LAK with a full core hole on r2SCAN geometries predicts that an O atom (neighbours Zn at 1.89 Å (which has 4 O), Zn at 2.03 Å (4 O), Zn at 2.04 Å (3 O), In at 2.45 Å (6 O); 2.59 Å from the defect) at an O vacancy (charge 0; the missing O was bonded to 1 In and 3 Zn; nearest metals Zn at 1.6 Å, Zn at 1.8 Å, In at 1.9 Å, Zn at 2.5 Å and Ga at 3.3 Å) in amorphous InGaZnO4 (remark: such values missed their lab check; a learned potential made the glass) has an E_onset(with defect) − E_onset(without defect) for the same atom's O K-edge absorption of -0.19 eV and an O K-edge NEXAFS centroid shift referenced to the same atom without the defect of -0.09 eV.